[RPBE] Pd4Ag7Au [P-1], (1-21) surface (remark: on (1−21), next to Ag and Pd): RPBE activation energy for O2 dissociation from the gas phase = 0.67 eV, RPBE activation energy for O2* dissociation = 0.88 eV, RPBE transition-state energy for O2 dissociation = 0.67 eV, E_ads(dissociated O2, adjacent fragments, RPBE) = -0.63 eV
[RPBE] Pt2Ga3(01-11) [P-3m1] (remark: on (01−11), next to Ga): RPBE activation energy for O2 dissociation from the gas phase = 0.07 eV
[RPBE] Pt2Al3(01-11) [P-3m1] (remark: on (01−11)): RPBE activation energy for O2 dissociation from the gas phase = 0.00 eV
[RPBE] L12 YPd3(111) [Pm-3m] (remark: on (111), with the saddle 1.26 eV below the gas): RPBE activation energy for O2 dissociation from the gas phase = 0.00 eV